DFT results

Within r2SCAN on HSE06 geometries, a defect pair of a Zn substitutional and Cr in an interstitial position in diamond cubic Si (charge 0, spin 2, about Cs symmetry, nucleus: Cr with 1 Zn at 2.45 Å and 9 Si at 2.54 to 2.84 Å, part of the defect and with the most spin) (remark: transition-metal guests' couplings missed their lab check; the orbital term is left out, and may be large; in a test radical the isotropic part was over 25% off the all-electron value) is found to have an isotropic component of the chromium-53 hyperfine tensor of 4.33 MHz and an anisotropic hyperfine constant b of ⁵³Cr (A∥ = a + 2b) of -2.27 MHz.